formula & system & method & remark & relative free energy ΔG of the adduct INT3 at 25 °C with the separated reactants as reference [kJ mol⁻¹] & G(INT4, adduct) − G(separated reactants) at 25 °C [kJ mol⁻¹] & ΔG of TS5 (Si–N cleavage) vs. separated reactants at 25 °C [kJ mol⁻¹] & Gibbs free energy change from the separated reactants to the product complex at 25 °C [kJ mol⁻¹] \\
\hline
cleavage of the Si-N bond in SiF$_3$-NHSiH$_3$ (a Si3N4 model cluster) by aqueous F⁻ & associative pathway, 6 additional explicit waters, etchant concentration 1 mol/L & ωB97M-V/C-PCM//B3LYP-D4 & this method missed its lab check & -6.3 & -59.5 & -43.7 & -58.6 \\